DFT results

Within DFT (r2SCAN), MgIn(BO3)2 (space group No. 148) is found to have a density of states at the Fermi energy of 0.31 per eV per atom.
Y5BSe4 (space group No. 87) was studied in DFT (r2SCAN), where its density of states at the Fermi energy equals 0.30 per eV per atom.
Within DFT (r2SCAN), MgInSn2 (space group No. 123) is found to have a density of states at the Fermi energy of 0.39 per eV per atom.
Cu6Zn5Ge (space group No. 10) was studied in DFT (r2SCAN), where its density of states at the Fermi energy equals 0.24 per eV per atom.